First-principles data

Within DFT-r2SCAN, Ru_{P}× in skutterudite LaRu₄P₁₂ (34-atom supercell) is found to have an average outward movement of the atoms coordinating the defect site of 0.033 Å and a maximum host-atom displacement of 0.170 Å.

Within DFT-PBE, C_{Si}× (site 2 of 3) in V₂Si₃C₅ (P3m1) (40-atom supercell) is found to have an average outward movement of the atoms coordinating the defect site of -0.212 Å and a maximum host-atom displacement of 0.367 Å.

V_{Nb}× in NbWC₂ (P6̄m2) (32-atom supercell) was studied in DFT-r2SCAN, where its average outward movement of the atoms coordinating the defect site equals 0.012 Å and its maximum host-atom displacement equals 0.158 Å.

V_{Ir}× (next to 9 Ir and 3 Ru) in RuIr₆ (C2/m) (28-atom supercell) was studied in DFT-PBEsol, where its average outward movement of the atoms coordinating the defect site equals -0.026 Å and its maximum host-atom displacement equals 0.037 Å.